{"compound": "Ga-Zn-O in the amorphous phase (Ga:Zn at. ratio 1:1)", "system": "O atom (neighbours Ga at 1.79 Å (which has 4 O), Zn at 1.96 Å (4 O), Zn at 1.99 Å (4 O)), sample 4, generated by quenching, no defect introduced, smeared by 1 eV, energy axis anchored to the peak position measured for ZnO", "method": "LAK with a full core hole on r²SCAN geometries", "remark": "such values missed their lab check; a learned potential made the glass", "O K-edge absorption onset at a cross section of 0.25 Mb [eV]": 531.89, "intensity-weighted mean energy of the O K-edge absorption (528–548 eV) [eV]": 538.49, "oxygen K-edge absorption peak energy (1st of 4 peaks) [eV]": 534.7, "O K-edge XAS peak position (peak 2 of 4) [eV]": 538.2, "energy position of peak 3 of 4 in the O K-edge absorption spectrum [eV]": 543.9, "O K-edge XANES peak energy (peak 4 of 4) [eV]": 546.3}
{"compound": "amorphous-phase Ga2O3", "system": "O atom (of a hydroxyl; neighbours Ga at 1.85 Å (which has 4 O), Ga at 1.93 Å (5 O); H at 1.021 Å; 1.02 Å from the defect) at interstitial H (charge +1; as a hydroxyl; nearest metals Ga at 2.3 Å, Ga at 2.3 Å, Ga at 2.5 Å, Ga at 2.5 Å and Ga at 3.1 Å), convolved with a 1 eV broadening function, energies calibrated on the observed peak of ZnO", "method": "r²SCAN with half a core hole", "remark": "such values missed their lab check; a learned potential made the glass", "O K-edge absorption onset at a cross section of 0.25 Mb [eV]": 533.74, "intensity-weighted mean energy of the O K-edge absorption (528–548 eV) [eV]": 540.90, "oxygen K-edge absorption peak energy (1st of 3 peaks) [eV]": 535.0, "O K-edge XAS peak position (peak 2 of 3) [eV]": 538.8, "energy position of peak 3 of 3 in the O K-edge absorption spectrum [eV]": 541.9}
{"compound": "In-Zn-O in the amorphous phase (In:Zn at. ratio 2:1)", "system": "O atom (neighbours Zn at 2.07 Å (which has 4 O), In at 2.12 Å (5 O), In at 2.14 Å (6 O), In at 2.15 Å (5 O)), sample 4, generated by quenching, no defect introduced, smeared by 1 eV, energy axis anchored to the peak position measured for ZnO", "method": "r²SCAN with half a core hole", "remark": "such values missed their lab check; a learned potential made the glass", "O K-edge absorption onset at a cross section of 0.25 Mb [eV]": 531.43, "intensity-weighted mean energy of the O K-edge absorption (528–548 eV) [eV]": 538.58, "oxygen K-edge absorption peak energy (1st of 3 peaks) [eV]": 533.2, "O K-edge XAS peak position (peak 2 of 3) [eV]": 537.7, "energy position of peak 3 of 3 in the O K-edge absorption spectrum [eV]": 541.3}
{"compound": "amorphous InGaZnO4 with a low mass density of 5.24 g cm⁻³", "system": "O atom (neighbours Ga at 1.83 Å (which has 4 O), In at 1.99 Å (4 O), Zn at 2.04 Å (4 O); 2.85 Å from the defect) at an O vacancy (charge 0; the missing O was bonded to 2 In and 1 Zn; nearest metals In at 1.8 Å, Zn at 2.1 Å, In at 2.5 Å, Ga at 3.1 Å and Ga at 3.6 Å), convolved with a 1 eV broadening function, energies calibrated on the observed peak of ZnO", "method": "r²SCAN with half a core hole", "remark": "such values missed their lab check; a learned potential made the glass", "O K-edge absorption onset at a cross section of 0.25 Mb [eV]": 530.81, "intensity-weighted mean energy of the O K-edge absorption (528–548 eV) [eV]": 538.71, "oxygen K-edge absorption peak energy (1st of 4 peaks) [eV]": 531.5, "O K-edge XAS peak position (peak 2 of 4) [eV]": 535.7, "energy position of peak 3 of 4 in the O K-edge absorption spectrum [eV]": 538.8, "O K-edge XANES peak energy (peak 4 of 4) [eV]": 540.9}
{"compound": "a-In–Ga–Zn–O with cation ratio In:Ga:Zn = 1:2:1", "system": "O atom (neighbours Ga at 1.83 Å (which has 5 O), Ga at 1.92 Å (5 O), In at 2.27 Å (6 O), In at 2.50 Å (6 O)), sample 7, generated by quenching, no defect introduced, smeared by 1 eV, energy axis anchored to the peak position measured for ZnO", "method": "r²SCAN with a full core hole", "remark": "such values missed their lab check; a learned potential made the glass", "O K-edge absorption onset at a cross section of 0.25 Mb [eV]": 532.30, "intensity-weighted mean energy of the O K-edge absorption (528–548 eV) [eV]": 538.81, "oxygen K-edge absorption peak energy (1st of 4 peaks) [eV]": 534.0, "O K-edge XAS peak position (peak 2 of 4) [eV]": 536.7, "energy position of peak 3 of 4 in the O K-edge absorption spectrum [eV]": 539.1, "O K-edge XANES peak energy (peak 4 of 4) [eV]": 541.3}
{"compound": "In-Ga-O in the amorphous phase (In:Ga at. ratio 1:5)", "system": "O atom (neighbours Ga at 1.83 Å (which has 4 O), Ga at 1.89 Å (5 O), In at 2.14 Å (5 O)), sample 4, generated by quenching, no defect introduced, smeared by 1 eV, energy axis anchored to the peak position measured for ZnO", "method": "r²SCAN with half a core hole", "remark": "such values missed their lab check; a learned potential made the glass", "O K-edge absorption onset at a cross section of 0.25 Mb [eV]": 532.22, "intensity-weighted mean energy of the O K-edge absorption (528–548 eV) [eV]": 539.35, "oxygen K-edge absorption peak energy (1st of 3 peaks) [eV]": 537.3, "O K-edge XAS peak position (peak 2 of 3) [eV]": 540.1, "energy position of peak 3 of 3 in the O K-edge absorption spectrum [eV]": 542.7}
{"compound": "In-Zn-O in the amorphous phase (In:Zn at. ratio 1:5)", "system": "O atom (neighbours Zn at 1.96 Å (which has 4 O), Zn at 2.08 Å (4 O), Zn at 2.08 Å (4 O), In at 2.09 Å (5 O)), defect-free, quenched sample 6, rearranged to a lower-energy structure, broadened by 1 eV, energy axis aligned to the experimental ZnO peak", "method": "LAK with a full core hole on r²SCAN geometries", "remark": "such values missed their lab check; a learned potential made the glass", "O K-edge absorption onset at a cross section of 0.25 Mb [eV]": 531.57, "intensity-weighted mean energy of the O K-edge absorption (528–548 eV) [eV]": 538.54, "oxygen K-edge absorption peak energy (1st of 3 peaks) [eV]": 533.0, "O K-edge XAS peak position (peak 2 of 3) [eV]": 535.4, "energy position of peak 3 of 3 in the O K-edge absorption spectrum [eV]": 538.6}
{"compound": "In-Ga-O in the amorphous phase (In:Ga at. ratio 3:1)", "system": "mean spectrum of 8 random O atoms, sample 8, generated by quenching, no defect introduced, smeared by 1 eV, energy axis anchored to the peak position measured for ZnO", "method": "r²SCAN with half a core hole", "remark": "such values missed their lab check; a learned potential made the glass", "O K-edge absorption onset at a cross section of 0.25 Mb [eV]": 531.54, "intensity-weighted mean energy of the O K-edge absorption (528–548 eV) [eV]": 538.66, "oxygen K-edge absorption peak energy (1st of 2 peaks) [eV]": 533.9, "O K-edge XAS peak position (peak 2 of 2) [eV]": 539.0}
{"compound": "In-Zn-O in the amorphous phase (In:Zn at. ratio 5:1)", "system": "O atom (neighbours Zn at 1.98 Å (which has 5 O), Zn at 2.02 Å (4 O), In at 2.11 Å (6 O), In at 2.40 Å (6 O)), sample 7, generated by quenching, no defect introduced, smeared by 1 eV, energy axis anchored to the peak position measured for ZnO", "method": "LAK with a full core hole on r²SCAN geometries", "remark": "such values missed their lab check; a learned potential made the glass", "O K-edge absorption onset at a cross section of 0.25 Mb [eV]": 531.53, "intensity-weighted mean energy of the O K-edge absorption (528–548 eV) [eV]": 538.31, "oxygen K-edge absorption peak energy (1st of 4 peaks) [eV]": 534.5, "O K-edge XAS peak position (peak 2 of 4) [eV]": 536.4, "energy position of peak 3 of 4 in the O K-edge absorption spectrum [eV]": 539.5, "O K-edge XANES peak energy (peak 4 of 4) [eV]": 544.3}
{"compound": "In-Ga-O in the amorphous phase (In:Ga at. ratio 1:2)", "system": "O atom (neighbours Ga at 1.85 Å (which has 4 O), Ga at 1.86 Å (4 O), Ga at 1.96 Å (5 O); 3.0 Å from the defect) at an O vacancy (charge +2; the missing O was bonded to 3 Ga; nearest metals Ga at 2.2 Å, Ga at 2.6 Å, Ga at 2.6 Å, Ga at 3.1 Å and Ga at 3.2 Å), convolved with a 1 eV broadening function, energies calibrated on the observed peak of ZnO", "method": "LAK with a full core hole on r²SCAN geometries", "remark": "such values missed their lab check; a learned potential made the glass; includes a lasting rearrangement of the glass", "O K-edge absorption onset at a cross section of 0.25 Mb [eV]": 532.37, "intensity-weighted mean energy of the O K-edge absorption (528–548 eV) [eV]": 538.90, "oxygen K-edge absorption peak energy (1st of 2 peaks) [eV]": 535.2, "O K-edge XAS peak position (peak 2 of 2) [eV]": 547.1}
{"compound": "a-In–Ga–Zn–O with cation ratio In:Ga:Zn = 3:1:1", "system": "O atom (neighbours In at 2.11 Å (which has 5 O), In at 2.16 Å (5 O), In at 2.26 Å (5 O), In at 2.52 Å (6 O)), sample 8, generated by quenching, no defect introduced, smeared by 1 eV, energy axis anchored to the peak position measured for ZnO", "method": "LAK with a full core hole on r²SCAN geometries", "remark": "such values missed their lab check; a learned potential made the glass", "O K-edge absorption onset at a cross section of 0.25 Mb [eV]": 530.93, "intensity-weighted mean energy of the O K-edge absorption (528–548 eV) [eV]": 538.06, "oxygen K-edge absorption peak energy (1st of 4 peaks) [eV]": 532.8, "O K-edge XAS peak position (peak 2 of 4) [eV]": 535.7, "energy position of peak 3 of 4 in the O K-edge absorption spectrum [eV]": 538.3, "O K-edge XANES peak energy (peak 4 of 4) [eV]": 544.2}
{"compound": "amorphous In-Ga-Zn oxide (In:Ga:Zn = 1:4:1)", "system": "O atom (neighbours Ga at 1.84 Å (which has 4 O), Ga at 1.84 Å (4 O), Zn at 1.96 Å (5 O)), defect-free, quenched sample 6, rearranged to a lower form, 1 eV broadening, energy scale calibrated to ZnO's measured peak", "method": "LAK with a full core hole on r²SCAN geometries", "remark": "such values missed their lab check; a learned potential made the glass", "O K-edge absorption onset at a cross section of 0.25 Mb [eV]": 532.73, "intensity-weighted mean energy of the O K-edge absorption (528–548 eV) [eV]": 538.71, "oxygen K-edge absorption peak energy (1st of 2 peaks) [eV]": 535.2, "O K-edge XAS peak position (peak 2 of 2) [eV]": 545.9}
{"compound": "amorphous Ga-Zn oxide (Ga:Zn = 1:2)", "system": "O atom (neighbours Ga at 1.85 Å (which has 4 O), Zn at 2.02 Å (4 O), Zn at 2.07 Å (4 O), Zn at 2.15 Å (5 O)), defect-free, quenched sample 3, 1 eV broadening, energy scale calibrated to ZnO's measured peak", "method": "r²SCAN with a full core hole", "remark": "such values missed their lab check; a learned potential made the glass", "O K-edge absorption onset at a cross section of 0.25 Mb [eV]": 532.51, "intensity-weighted mean energy of the O K-edge absorption (528–548 eV) [eV]": 538.56, "oxygen K-edge absorption peak energy (1st of 3 peaks) [eV]": 534.5, "O K-edge XAS peak position (peak 2 of 3) [eV]": 543.0, "energy position of peak 3 of 3 in the O K-edge absorption spectrum [eV]": 546.7}
{"compound": "a-In–Ga–Zn–O with cation ratio In:Ga:Zn = 1:3:6", "system": "O atom (neighbours Zn at 1.94 Å (which has 4 O), Zn at 1.96 Å (4 O), Zn at 1.97 Å (4 O), In at 2.36 Å (6 O)), sample 8, generated by quenching, no defect introduced, smeared by 1 eV, energy axis anchored to the peak position measured for ZnO", "method": "r²SCAN with half a core hole", "remark": "such values missed their lab check; a learned potential made the glass", "O K-edge absorption onset at a cross section of 0.25 Mb [eV]": 531.82, "intensity-weighted mean energy of the O K-edge absorption (528–548 eV) [eV]": 538.77, "oxygen K-edge absorption peak energy (1st of 3 peaks) [eV]": 535.3, "O K-edge XAS peak position (peak 2 of 3) [eV]": 538.4, "energy position of peak 3 of 3 in the O K-edge absorption spectrum [eV]": 544.2}
{"compound": "Ga-Zn-O in the amorphous phase (Ga:Zn at. ratio 2:1)", "system": "O atom (neighbours Ga at 1.83 Å (which has 4 O), Ga at 1.87 Å (5 O), Zn at 1.98 Å (4 O)), sample 3, generated by quenching, no defect introduced, smeared by 1 eV, energy axis anchored to the peak position measured for ZnO", "method": "r²SCAN with half a core hole", "remark": "such values missed their lab check; a learned potential made the glass", "O K-edge absorption onset at a cross section of 0.25 Mb [eV]": 532.89, "intensity-weighted mean energy of the O K-edge absorption (528–548 eV) [eV]": 539.22, "oxygen K-edge absorption peak energy (1st of 3 peaks) [eV]": 535.0, "O K-edge XAS peak position (peak 2 of 3) [eV]": 538.1, "energy position of peak 3 of 3 in the O K-edge absorption spectrum [eV]": 544.9}
{"compound": "Ga-Zn-O in the amorphous phase (Ga:Zn at. ratio 1:5)", "system": "random O atom, pristine", "method": "r²SCAN with a full core hole", "remark": "such values missed their lab check; a learned potential made the glass", "arithmetic mean of the oxygen K-edge onsets of 56 sites (defined at 0.25 Mb, 1 eV spectral broadening, energy axis calibrated with the measured ZnO peak) [eV]": 532.28, "min E_onset of the O K edge (56 sites, σ_abs = 0.25 Mb, broadening 1 eV, aligned to exp. ZnO peak) [eV]": 531.44, "O K-edge XANES onset energy (maximum across 56 sites, 0.25 Mb cross-section criterion, 1 eV broadening, energy scale aligned with the measured ZnO peak) [eV]": 532.94, "1σ width of the distribution of O K-edge absorption onset energies over 56 sites [eV]": 0.30, "mean O K-edge absorption threshold energy over the 3 sites coordinated to 2 Ga and 1 Zn (defined at 0.25 Mb, 1 eV broadening, energy axis calibrated on the measured ZnO peak) [eV]": 532.50, "mean O K-edge absorption threshold energy over the 6 sites coordinated to 1 Ga and 2 Zn (defined at 0.25 Mb, 1 eV broadening, energy axis calibrated on the measured ZnO peak) [eV]": 532.19}
{"compound": "a-In–Ga–Zn–O with cation ratio In:Ga:Zn = 2:1:3", "system": "O atom (neighbours Zn at 1.99 Å (which has 4 O), In at 2.15 Å (6 O), In at 2.19 Å (5 O), Zn at 2.23 Å (5 O)), sample 5, generated by quenching, no defect introduced, smeared by 1 eV, energy axis anchored to the peak position measured for ZnO", "method": "r²SCAN with half a core hole", "remark": "such values missed their lab check; a learned potential made the glass", "O K-edge absorption onset at a cross section of 0.25 Mb [eV]": 531.29, "intensity-weighted mean energy of the O K-edge absorption (528–548 eV) [eV]": 538.32, "oxygen K-edge absorption peak energy (1st of 3 peaks) [eV]": 534.1, "O K-edge XAS peak position (peak 2 of 3) [eV]": 537.5, "energy position of peak 3 of 3 in the O K-edge absorption spectrum [eV]": 539.3}
{"compound": "a-In–Ga–Zn–O with cation ratio In:Ga:Zn = 2:3:1", "system": "O atom (neighbours Ga at 1.88 Å (which has 4 O), In at 2.05 Å (5 O), In at 2.36 Å (7 O), In at 2.44 Å (6 O); 2.31 Å from the defect) at an O vacancy (charge +2; the missing O was bonded to 3 In and 1 Ga; nearest metals In at 2.4 Å, In at 2.4 Å, In at 2.5 Å, Ga at 2.6 Å and Ga at 2.6 Å), convolved with a 1 eV broadening function, energies calibrated on the observed peak of ZnO", "method": "r²SCAN with half a core hole", "remark": "such values missed their lab check; a learned potential made the glass; includes a lasting rearrangement of the glass", "O K-edge absorption onset at a cross section of 0.25 Mb [eV]": 531.76, "intensity-weighted mean energy of the O K-edge absorption (528–548 eV) [eV]": 538.58, "oxygen K-edge absorption peak energy (1st of 4 peaks) [eV]": 533.6, "O K-edge XAS peak position (peak 2 of 4) [eV]": 536.4, "energy position of peak 3 of 4 in the O K-edge absorption spectrum [eV]": 539.1, "O K-edge XANES peak energy (peak 4 of 4) [eV]": 543.3}
{"compound": "a-In–Ga–Zn–O with cation ratio In:Ga:Zn = 1:1:2", "system": "hydroxyl's O at interstitial H (charge +1)", "method": "r²SCAN with half a core hole", "remark": "such values missed their lab check; a learned potential made the glass; some sites include a lasting rearrangement of the glass", "mean O K-edge absorption threshold energy over the 3 sites coordinated to 1 In and 1 Ga (defined at 0.25 Mb, 1 eV broadening, energy axis calibrated on the measured ZnO peak) [eV]": 533.16, "3-site average of the K-shell photoabsorption threshold Eth of O in a coordination environment of 1 In, 1 Ga and 1 Zn (0.25 Mb crossing, 1 eV smearing, calibrated to the experimental ZnO peak position) [eV]": 534.05, "mean O K-edge absorption threshold energy over the 9 sites coordinated to 1 In and 2 Zn (defined at 0.25 Mb, 1 eV broadening, energy axis calibrated on the measured ZnO peak) [eV]": 533.65, "photon energy at which the O K-edge absorption cross-section rises to 0.25 Mb (mean of the 3 sites where the absorber is bonded to 3 Zn, 1 eV broadening, calibrated on the experimental ZnO peak) [eV]": 533.73, "normalized first moment of the O K-edge absorption spectrum over 528–548 eV (1 eV broadening, calibrated to the measured ZnO peak, 34-site average) [eV]": 540.07, "lowest of 34 site-resolved oxygen K-edge absorption centroids (taken from 528 to 548 eV, spectra broadened by 1 eV and calibrated to the experimental ZnO peak) [eV]": 539.63}
{"compound": "a-In–Ga–Zn–O with cation ratio In:Ga:Zn = 10:1:1", "system": "random O atom, pristine", "method": "r²SCAN with half a core hole", "remark": "such values missed their lab check; a learned potential made the glass", "photon energy at which the O K-edge absorption cross-section rises to 0.25 Mb (mean of the 14 sites where the absorber is bonded to 3 In, 1 eV broadening, calibrated on the experimental ZnO peak) [eV]": 531.04, "mean O K-edge absorption threshold energy over the 7 sites coordinated to 3 In and 1 Ga (defined at 0.25 Mb, 1 eV broadening, energy axis calibrated on the measured ZnO peak) [eV]": 531.82, "mean O K-edge absorption threshold energy over the 6 sites coordinated to 3 In and 1 Zn (defined at 0.25 Mb, 1 eV broadening, energy axis calibrated on the measured ZnO peak) [eV]": 531.49, "photon energy at which the O K-edge absorption cross-section rises to 0.25 Mb (mean of the 19 sites where the absorber is bonded to 4 In, 1 eV broadening, calibrated on the experimental ZnO peak) [eV]": 531.36, "normalized first moment of the O K-edge absorption spectrum over 528–548 eV (1 eV broadening, calibrated to the measured ZnO peak, 56-site average) [eV]": 538.45, "lowest of 56 site-resolved oxygen K-edge absorption centroids (taken from 528 to 548 eV, spectra broadened by 1 eV and calibrated to the experimental ZnO peak) [eV]": 537.79}
{"compound": "a-In–Ga–Zn–O with cation ratio In:Ga:Zn = 4:2:3", "system": "O atom (neighbours Ga at 1.91 Å (which has 4 O), Zn at 2.03 Å (4 O), In at 2.11 Å (4 O), In at 2.22 Å (5 O); 2.43 Å from the defect) at an O vacancy (charge +2; the missing O was bonded to 2 In, 1 Ga and 1 Zn; nearest metals In at 2.0 Å, Zn at 2.3 Å, Ga at 2.3 Å, In at 2.7 Å and In at 3.4 Å), convolved with a 1 eV broadening function, energies calibrated on the observed peak of ZnO", "method": "LAK with a full core hole on r²SCAN geometries", "remark": "such values missed their lab check; a learned potential made the glass; the structure isn't a minimum in HSE06", "O K-edge absorption onset at a cross section of 0.25 Mb [eV]": 532.13, "intensity-weighted mean energy of the O K-edge absorption (528–548 eV) [eV]": 538.52, "oxygen K-edge absorption peak energy (1st of 2 peaks) [eV]": 535.2, "O K-edge XAS peak position (peak 2 of 2) [eV]": 542.6}
{"compound": "a-In–Ga–Zn–O with cation ratio In:Ga:Zn = 3:2:1", "system": "O atom (neighbours Ga at 1.91 Å (which has 5 O), Zn at 1.97 Å (4 O), Ga at 1.98 Å (4 O), In at 2.23 Å (6 O); 2.34 Å from the defect) at an O vacancy (charge 0; the missing O was bonded to 1 In, 2 Ga and 1 Zn; nearest metals In at 1.6 Å, Ga at 1.6 Å, Ga at 2.7 Å, Zn at 3.1 Å and Ga at 3.2 Å), convolved with a 1 eV broadening function, energies calibrated on the observed peak of ZnO", "method": "r²SCAN with half a core hole", "remark": "such values missed their lab check; a learned potential made the glass; the structure isn't a minimum in HSE06", "O K-edge absorption onset at a cross section of 0.25 Mb [eV]": 532.36, "intensity-weighted mean energy of the O K-edge absorption (528–548 eV) [eV]": 539.08, "oxygen K-edge absorption peak energy (1st of 2 peaks) [eV]": 534.9, "O K-edge XAS peak position (peak 2 of 2) [eV]": 540.6}
{"compound": "a-In–Ga–Zn–O with cation ratio In:Ga:Zn = 2:1:1", "system": "O atom (neighbours Ga at 1.88 Å (which has 4 O), In at 2.12 Å (5 O), In at 2.24 Å (6 O), In at 2.65 Å (6 O)), sample 6, generated by quenching, no defect introduced, smeared by 1 eV, energy axis anchored to the peak position measured for ZnO", "method": "r²SCAN with half a core hole", "remark": "such values missed their lab check; a learned potential made the glass", "O K-edge absorption onset at a cross section of 0.25 Mb [eV]": 531.48, "intensity-weighted mean energy of the O K-edge absorption (528–548 eV) [eV]": 538.55, "oxygen K-edge absorption peak energy (1st of 4 peaks) [eV]": 534.7, "O K-edge XAS peak position (peak 2 of 4) [eV]": 538.2, "energy position of peak 3 of 4 in the O K-edge absorption spectrum [eV]": 542.9, "O K-edge XANES peak energy (peak 4 of 4) [eV]": 546.4}
{"compound": "a-In–Ga–Zn–O with cation ratio In:Ga:Zn = 3:1:2", "system": "O atom (of a hydroxyl; neighbours Zn at 2.00 Å (which has 4 O), In at 2.21 Å (5 O), In at 2.27 Å (6 O); H at 0.971 Å; 0.97 Å from the defect) at interstitial H (charge +1; as a hydroxyl; nearest metals Zn at 2.2 Å, Ga at 2.5 Å, In at 2.6 Å, In at 2.9 Å and In at 2.9 Å), convolved with a 1 eV broadening function, energies calibrated on the observed peak of ZnO", "method": "r²SCAN with a full core hole", "remark": "such values missed their lab check; a learned potential made the glass", "O K-edge absorption onset at a cross section of 0.25 Mb [eV]": 533.65, "intensity-weighted mean energy of the O K-edge absorption (528–548 eV) [eV]": 539.38, "oxygen K-edge absorption peak energy (1st of 3 peaks) [eV]": 536.2, "O K-edge XAS peak position (peak 2 of 3) [eV]": 537.7, "energy position of peak 3 of 3 in the O K-edge absorption spectrum [eV]": 540.2}
{"compound": "In-Ga-O in the amorphous phase (In:Ga at. ratio 2:1)", "system": "O atom (neighbours Ga at 1.94 Å (which has 5 O), Ga at 2.07 Å (5 O), In at 2.08 Å (5 O), In at 2.36 Å (6 O)), sample 4, generated by quenching, no defect introduced, smeared by 1 eV, energy axis anchored to the peak position measured for ZnO", "method": "LAK with a full core hole on r²SCAN geometries", "remark": "such values missed their lab check; a learned potential made the glass", "O K-edge absorption onset at a cross section of 0.25 Mb [eV]": 531.90, "intensity-weighted mean energy of the O K-edge absorption (528–548 eV) [eV]": 538.66, "oxygen K-edge absorption peak energy (1st of 3 peaks) [eV]": 534.4, "O K-edge XAS peak position (peak 2 of 3) [eV]": 537.6, "energy position of peak 3 of 3 in the O K-edge absorption spectrum [eV]": 540.8}
{"compound": "a-In–Ga–Zn–O with cation ratio In:Ga:Zn = 5:1:3", "system": "random O atom, pristine", "method": "LAK with a full core hole on r²SCAN geometries", "remark": "such values missed their lab check; a learned potential made the glass", "mean O K-edge absorption threshold energy over the 5 sites coordinated to 2 In and 1 Zn (defined at 0.25 Mb, 1 eV broadening, energy axis calibrated on the measured ZnO peak) [eV]": 531.24, "mean O K-edge absorption threshold energy over the 10 sites coordinated to 2 In and 2 Zn (defined at 0.25 Mb, 1 eV broadening, energy axis calibrated on the measured ZnO peak) [eV]": 531.66, "mean O K-edge absorption threshold energy over the 8 sites coordinated to 3 In and 1 Zn (defined at 0.25 Mb, 1 eV broadening, energy axis calibrated on the measured ZnO peak) [eV]": 531.55, "3-site average of the K-shell photoabsorption threshold Eth of O in a coordination environment of 1 In, 1 Ga and 2 Zn (0.25 Mb crossing, 1 eV smearing, calibrated to the experimental ZnO peak position) [eV]": 532.05, "mean O K-edge absorption threshold energy over the 3 sites coordinated to 1 In and 3 Zn (defined at 0.25 Mb, 1 eV broadening, energy axis calibrated on the measured ZnO peak) [eV]": 531.73}
{"compound": "amorphous Ga-Zn oxide (Ga:Zn = 5:1)", "system": "mean spectrum of 8 random O atoms, defect-free, quenched sample 1, 1 eV broadening, energy scale calibrated to ZnO's measured peak", "method": "r²SCAN with half a core hole", "remark": "such values missed their lab check; a learned potential made the glass", "O K-edge absorption onset at a cross section of 0.25 Mb [eV]": 532.90, "intensity-weighted mean energy of the O K-edge absorption (528–548 eV) [eV]": 539.26, "photon energy at the only peak of the oxygen K-edge X-ray absorption spectrum [eV]": 535.2}